Computed values

Task: estimate the DFT-PBEsol result for Zn/Si co-substituted wurtzite AlN with cation-site fractions of 16.7% Zn and 16.7% Si ((0001) layer biaxially strained by -1%, one quasi-random Al32Zn8Si8N48 structure, one polar domain) (remark: the same calculation in r2SCAN+rVV10 missed its lab check).
Answer: piezoelectric constant d33,f of a clamped film (along its normal) 2.83 pm/V

Task: estimate the DFT (LDA) result for the polar Pca2₁ phase of HfO2 with 6.25 cat.% Sn (single-domain (111) epitaxial film at -2% in-plane biaxial strain, single Hf30Sn2O64 SQS, 1 ∥ long axis, 3 ∥ polarization defined relative to the fluorite phase) (remark: not checked against measurements).
Answer: piezoelectric constant d33,f of a clamped film (along its normal) -2.21 pm/V

Task: estimate the r²SCAN+rVV10 result for wurtzite GaN with Lu on 16.7% of the cation sites ((0001) film at -3% biaxial strain, one quasi-random Ga40Lu8N48 cell, single domain) (remark: this method missed its lab check).
Answer: piezoelectric constant d33,f of a clamped film (along its normal) 1.66 pm/V

Q: What does DFT-r2SCAN give for polar orthorhombic (Pca21) Hf0.5Zr0.5O2 with Gd on 6.25% of the cation sites and compensating vacancies on 1.56% of the O sites ((001) film at 0% biaxial strain, one quasi-random Hf15Zr15Gd2O63 cell, single domain, axis 1 the long one and 3 along the polarization as counted from fluorite) (remark: not checked against measurements)?
A: The piezoelectric constant d33,f of a clamped film (along its normal) is -3.58 pm/V.

Task: estimate the r²SCAN+rVV10 result for wurtzite GaN doped with 16.7% Sc on the cation sites ((0001) layer biaxially strained by -1%, one quasi-random Ga40Sc8N48 structure, one polar domain) (remark: this method missed its lab check).
Answer: piezoelectric constant d33,f of a clamped film (along its normal) 2.95 pm/V

Q: What does r²SCAN+rVV10 give for Hf0.5Zr0.5O2 (Pca2₁) (single-domain (101) epitaxial film at -2% in-plane biaxial strain, single Hf16Zr16O64 SQS, 1 ∥ long axis, 3 ∥ polarization defined relative to the fluorite phase) (remark: not checked against measurements)?
A: The piezoelectric constant d33,f of a clamped film (along its normal) is -5.46 pm/V.

Q: What does DFT (LDA) give for polar orthorhombic HfO2 (space group 29) with cation-site La at 6.25% and compensating O vacancies on 1.56% of the O sublattice (single-domain (001) epitaxial film at +2% in-plane biaxial strain, single Hf30La2O63 SQS, 1 ∥ long axis, 3 ∥ polarization defined relative to the fluorite phase) (remark: not checked against measurements)?
A: The piezoelectric constant d33,f of a clamped film (along its normal) is -6.08 pm/V.

Q: What does DFT-r2SCAN give for wurtzite AlN doped with 33.3% In on the cation sites ((0001) layer biaxially strained by -3%, one quasi-random Al32In16N48 structure, one polar domain) (remark: the same calculation in r2SCAN+rVV10 missed its lab check)?
A: The piezoelectric constant d33,f of a clamped film (along its normal) is 2.03 pm/V.

Q: What does r²SCAN+rVV10 give for Mg/Ti co-substituted wurtzite AlN with cation-site fractions of 8.33% Mg and 8.33% Ti ((0001) layer biaxially strained by +2%, one quasi-random Al40Mg4Ti4N48 structure, one polar domain) (remark: this method missed its lab check)?
A: The piezoelectric constant d33,f of a clamped film (along its normal) is 9.41 pm/V.

Q: What does DFT-r2SCAN give for wurtzite ZnO doped with 16.7% Mg on the cation sites ((0001) layer biaxially strained by 0%, one quasi-random Zn40Mg8O48 structure, one polar domain) (remark: the same calculation in r2SCAN+rVV10 missed its lab check)?
A: The piezoelectric constant d33,f of a clamped film (along its normal) is 6.27 pm/V.

Q: What does DFT (LDA) give for polar orthorhombic (Pca21) HfO2 with Sr on 3.12% of the cation sites and compensating vacancies on 1.56% of the O sites ((001) film at -2% biaxial strain, one quasi-random Hf31SrO63 cell, single domain, axis 1 the long one and 3 along the polarization as counted from fluorite) (remark: not checked against measurements)?
A: The piezoelectric constant d33,f of a clamped film (along its normal) is -2.44 pm/V.

Task: estimate the DFT-HSE06 result for polar orthorhombic (Pca21) HfO2 with Si on 6.25% of the cation sites, with the dopants filling adjacent cation planes in turn, normal to the polar phase's c axis (stress-free, Hf30Si2O64 cell, single domain, axis 1 the long one and 3 along the polarization as counted from fluorite) (remark: not checked against measurements).
Answer: piezoelectric constant d33,f of a clamped film (along c) -3.92 pm/V

Q: What does DFT-r2SCAN give for the polar Pca2₁ phase of Hf0.5Zr0.5O2 with 6.25 cat.% Si (single-domain (001) epitaxial film at -2% in-plane biaxial strain, single Hf15Zr15Si2O64 SQS, 1 ∥ long axis, 3 ∥ polarization defined relative to the fluorite phase) (remark: not checked against measurements)?
A: The piezoelectric constant d33,f of a clamped film (along its normal) is -3.07 pm/V.

Q: What does DFT-PBEsol give for polar orthorhombic (Pca21) HfO2 ((011) film at +1% biaxial strain, single domain, axis 1 the long one and 3 along the polarization as counted from fluorite) (remark: not checked against measurements)?
A: The piezoelectric constant d33,f of a clamped film (along its normal) is -1.87 pm/V.

Task: estimate the r²SCAN+rVV10 result for wurtzite Al0.67Sc0.33N with La on 16.7% of the cation sites ((0001) film at -2% biaxial strain, one quasi-random Al24Sc16La8N48 cell, single domain) (remark: this method missed its lab check).
Answer: piezoelectric constant d33,f of a clamped film (along its normal) 7.46 pm/V

Q: What does DFT (LDA) give for polar orthorhombic ZrO2 (space group 29) with cation-site Mg at 3.12% and compensating O vacancies on 1.56% of the O sublattice (single-domain (001) epitaxial film at +3% in-plane biaxial strain, single Zr31MgO63 SQS, 1 ∥ long axis, 3 ∥ polarization defined relative to the fluorite phase) (remark: not checked against measurements)?
A: The piezoelectric constant d33,f of a clamped film (along its normal) is -7.62 pm/V.